FrRbTiCl6 (F-43m) by hybrid DFT (HSE06) -> electron band mass 2.91 m₀
Ga2AlAs3 (P31m) by DFT (PBEsol) -> cell volume per atom 22.7 Å³/atom
Cs3KRb2Au3Br3 (Cm) by PET-MAD-S 1.6 (machine-learned potential) -> cell volume per atom 43.6 Å³/atom
VMoPt4 (Pmmm) by DFT (PBEsol) -> near-Fermi-level density of states (DOS, window half-width ≈ 0.4 eV) 0.653 states/eV per atom
Ni2AuSn (Fm-3m) by GAM -> bulk modulus 130 GPa
Na2TlPSe4 (I-42m) by HSE12s -> electron band mass 1.78 m₀
ordered CaSe0.5Te0.5 (P4/mmm) by r2SCAN50 -> calculated min. direct gap 4.952 eV
MgCdZn2Se4 (R3m) by hybrid DFT (HSE06) -> calculated min. direct gap 2.013 eV
In2GaAlSb4 (R3m) by SCAN (remark: doubtful: it includes the strain energy of another functional's geometry) -> E_f -0.16 eV atom⁻¹
CsRbHOCl (P1) by HISS (remark: doubtful: the cell may not be fully relaxed; without LO-TO splitting) -> top zone-centre optical mode 3956 cm⁻¹
AuRhSe2 (R-3m) by PET-OMAD-S (machine-learned potential) (remark: without LO-TO splitting) -> top zone-centre optical mode 284 cm⁻¹
Ta5Rh (P4/mmm) by hybrid DFT (HSE06) (remark: doubtful: it includes the strain energy of another functional's geometry) -> E_f -0.25 eV atom⁻¹
Sc2PBi (P63/mmc), at 2 GPa by DFT (LDA) -> minimum optical phonon frequency ω_min at the Γ point (imaginary modes negative) 57.29 cm⁻¹
Na3HCl2 (P-3m1) by DFT (r2SCAN) (remark: without LO-TO splitting) -> top zone-centre optical mode 717 cm⁻¹
BeCdZn2Te4 (P-4m2) by DFT (PBEsol) -> elastic stiffness constant C13 39.92 GPa, elastic stiffness constant C33 72.94 GPa, elastic stiffness constant C44 28.95 GPa, isotropic Poisson ratio (VRH) 0.301, aggregate compressional wave velocity VP 3.765 km/s, shear sound speed (polycrystalline) 2.009 km/s
MgPdNiIn (F-43m) by HSEsol -> cell volume per atom 15.1 Å³/atom
NbW4Mo (C2/m) by vdW-DF2 -> near-Fermi-level density of states (DOS, window half-width ≈ 0.2 eV) 0.438 states/eV per atom
TaCu2 (P63/mmc) by hybrid DFT (HSE06) -> cell volume per atom 14.0 Å³/atom
In5N2As2Sb (R3m) by PET-OMAD-S (machine-learned potential) -> E_f 0.15 eV atom⁻¹
ordered Cs1.5Rb0.5Te (P-4m2) by DFT (r2SCAN) -> unit-cell parameter a 6.273 Å, unit-cell parameter c 8.868 Å, density ρ 3.519 g/cm3, mean NN distance 3.830 Å
AuAg4 (I4/m), at 10 GPa by hybrid DFT (HSE06) -> cell volume per atom 16.3 Å³/atom
vacancy-ordered double perovskite Cs2ZrBr6 (Fm-3m) by DFT (PBEsol) -> bulk modulus 11 GPa
VNiSi (C2/m) by DFT (r2SCAN) -> calculated energy gap 0.00 eV
Sc3Pd2Zn3 (P-62m) by rev-vdW-DF2 -> near-Fermi-level density of states (DOS, window half-width ≈ 0.2 eV) 0.654 states/eV per atom
ordered TiS1.25Te0.75 (P3m1) by rVV10 -> bulk modulus 36 GPa
LuScAs2O8 (I-4m2) by DFT (PBEsol) (remark: without LO-TO splitting) -> top zone-centre optical mode 883 cm⁻¹
Mg6PtIn2 (P-62m) by MACE-MPA-0 (machine-learned potential) -> minimum optical phonon frequency ω_min at the Γ point (imaginary modes negative) 48.88 cm⁻¹
In2Sb2S3Se3 (R3m) by rVV10 (remark: without LO-TO splitting) -> top zone-centre optical mode 255 cm⁻¹
YCuInGa4 (P4/mmm) by MS2 -> near-Fermi-level density of states (DOS, window half-width ≈ 0.2 eV) 0.393 states/eV per atom
HfNbTi2C4 (Pmm2) by DFT (LDA) -> near-Fermi-level density of states (DOS, window half-width ≈ 0.2 eV) 0.253 states/eV per atom
Hg2Pb2Te3Se (Fmm2) by DFT (PBEsol) -> cell volume per atom 38.5 Å³/atom
Ga6AlAsSb6 (Imm2) by DFT (PBEsol) (remark: without LO-TO splitting) -> top zone-centre optical mode 321 cm⁻¹